Calculated properties

r2SCAN gives BaSrMn$_{4}$N$_{4}$ (P4/mmm, tetragonal) a magnetic moment of 0.00 μB per atom.
r2SCAN predicts that Li$_{2}$EuPb (Fm$\bar{3}$m, cubic) has a magnetic moment of 0.00 μB per atom.